Computed values

formula & space group & system & method & remark & result \\
\hline
bare MgO (100) substrate & - & Si atom (bonded to 2 H and 2 N, and to O of the surface) of intact adsorbed SiH2(NEt2)2, areal coverage of 0.57 per square nanometer & PBEsol ΔSCF on r2SCAN+rVV10 geometries & not checked against measurements & shift in Si 2p3/2 binding energy from Si bonded to 2 H and 2 N in gas-phase SiH2(NEt2)2 -0.85 eV \\
hydroxylated monoclinic ZrO₂(1̄11) surface (4.5 bridging OH/nm²) & - & Si atom (in C4H13N2Si; bonded to H and 2 N, and to O of the surface) of the adsorbed product of the step O-H* + SiH(NMe2)3 → O-SiH(NMe2)2* + HNMe2, areal coverage of 0.75 per square nanometer & r2SCAN+rVV10 & the product may have lower forms & r(Si-H) 1.48 angstrom; shortest Si-N bond distance 1.71 angstrom; length of the longest silicon–nitrogen bond 1.80 angstrom; Si–O bond length to the surface 1.60 angstrom; height z (z = 0 at the top heavy atom of the adsorbate-free surface) 1.3 angstrom \\
single Cl atom inserted into amorphous W₃₆Si₁₄N₅₀ & - & in one cell, at the highest saddle of the easiest endless path, with nearby atoms N 2.33, W 2.34, N 2.48, W 2.77, W 2.88 Å away & r²SCAN & a learned potential made the glass; no mode is imaginary here, as the unstable one also moves the host & wavenumber of the lowest of three localised chlorine modes in a rigid host 181 cm-1; middle of the three Cl normal-mode frequencies in a rigid host 259 cm-1; Cl vib. freq. (highest of 3, fixed host) 390 cm-1 \\
the aqueous oxidation of the Si-H bond of SiH(NH2)2-H (a cluster model of hydrogen-rich nitride or polysilazane) by HO2⁻ & - & 3 further explicit waters, etchant at 1 mol/L, multistep oxidation & r2SCAN-D4/SMD//B3LYP-D4 & this method missed its lab check; the change with temperature is unreliable; probably overstates the barrier, as another protonated group would leave first & common logarithm of the transition-state theory (TST) rate per bond per second in 1 molar etchant at 80 °C 3.8 \\
α-cristobalite SiO₂(101) with a single-silanol surface concentration of 4.9 × 10¹⁴ cm⁻² & - & reaction O-Zr(NEtMe)3* + N2H4 → O-Zr(NEtMe)2(NHNH2)* + HNEtMe (co-reactant's ligand exchange; following O-H* + Zr(NEtMe)4 → O-Zr(NEtMe)3* + HNEtMe; the grafted Zr is bonded to one O and one OH of the surface), 1.63 nm² supercell & HSE06-D3(BJ)//r2SCAN+rVV10 & not checked against measurements & binding energy of the reactant to the surface (negative if bound) -0.88 eV; overall reaction energy at the most favourable site found (isolated reactants → isolated products) -0.28 eV \\
amorphous In-Ga-O with In:Ga = 3:1 & - & In atom (bonded to 5 O; to 6 O without the defect; 2.23 Å from the defect) at an O vacancy (charge 0; the missing O was bonded to 4 In; nearest metals In at 1.7 Å, In at 2.2 Å, In at 2.4 Å, In at 2.8 Å and In at 3.3 Å) & r²SCAN & not checked against measurements; a learned potential made the glass; it may ionize in a larger cell; with the core hole its sign may differ & ΔE_B(In 1s, initial state) with respect to the pristine-film In average -0.22 eV; change in the atom's initial-state In 1s binding energy on introducing the defect 0.36 eV \\
baddeleyite-type HfO₂ & - & Lu–Sn defect pair (Lu_Hf–Sn_Hf), charge -1, atom: O with 1 Sn at 2.00 Å, 1 Hf at 2.08 Å and 1 Lu at 2.16 Å, 2.0 Å from the defect & HSE06 ΔSCF on r2SCAN geometries & such values missed their lab check & O 1s binding energy shift with respect to the corresponding site in the pristine bulk -0.41 eV; O 1s BE shift referenced to the mean over O sites in the pristine host -0.67 eV \\
gaseous InCl2(NiPr2) & - & name: dichloro(diisopropylamido)indium & G0W0@ωB97X-D3(BJ)//ωB97X-D3(BJ) & not checked against measurements & E_B of occupied level 20 (numbered from the HOMO, degenerate levels grouped) 19.7 eV; E_B of occupied level 21 (numbered from the HOMO, degenerate levels grouped) 22.6 eV; E_B of occupied level 22 (numbered from the HOMO, degenerate levels grouped) 23.2 eV; E_B of occupied level 23 (numbered from the HOMO, degenerate levels grouped) 23.6 eV; E_B of occupied level 24 (numbered from the HOMO, degenerate levels grouped) 24.2 eV; E_B of occupied level 25 (numbered from the HOMO, degenerate levels grouped) 25.3 eV \\
Ge & Fd3̄m & interstitial helium atom at a 90° Shockley partial dislocation, Burgers vector 1/6⟨112⟩, line along ⟨110⟩, glide plane (111), core structure: glide set, with the single-period reconstruction, one defect per 16.1 Å of line & r²SCAN & - & nearest-neighbour distance of He in the bulk, charge state 0 2.51 angstrom; q_Löwdin(He), bulk, defect charge 0 0.05 e; bulk defect relaxation volume (q = 0) 4.7 Å^3 \\
amorphous In-Ga-O with In:Ga = 2:1 & - & O atom (bonded to 3 In; to 3 In and 1 Ga without the defect; 2.92 Å from the defect) at interstitial H (charge -1; as a hydroxyl; nearest metals Ga at 2.5 Å, In at 2.7 Å, In at 2.8 Å, In at 3.0 Å and In at 3.1 Å) & r²SCAN & such values missed their lab check; a learned potential made the glass; it may ionize in a larger cell; metals trap two of the electrons, and in HSE06 such forms are almost never as stable as charge +1; includes a lasting rearrangement of the glass & C_Q(¹⁷O) 3.96 MHz; quadrupolar asymmetry 0.57 \\
thermal ALD of MoSi2 on Mo/Si-terminated tetragonal MoSi2(110) from MoCl4, then SiHCl3, then H2 & - & doses: 10 Pa for 2 s then 100 Pa for 10 s then 100 Pa for 10 s, with 5 s purges & a mean-field microkinetic model on RPBE//rev-vdW-DF2 (worse than guessing on published processes) & this model missed its lab check; some by-products' volatility is assumed; no growth of MoSi2; that may be false, as this functional puts deposition too far uphill & net Mo atom uptake per ALD cycle at 100 °C 0.0059 atoms/nm²; net Si atom uptake per ALD cycle at 100 °C 0.012 atoms/nm² \\
4H-SiC & P6₃mc & substitutional Au impurity at the Si site, 4H polytype, charge +1, spin 1, on the hexagonal site of Si, about Cs symmetry, nucleus: Au with 4 C at 2.09 to 2.14 Å, part of the defect, 2.14 Å from the atom with the most spin & PBEsol on HSE06 geometries & the ground state is unsure & Voronoi atomic spin population ρ 0.370 electrons \\